Simulation summary

HSE06@PBE predicts that Al4TeSe2S [P3m1] (on the lattice of Ga4TeSe2S) has a calculated band gap of 1.42 eV.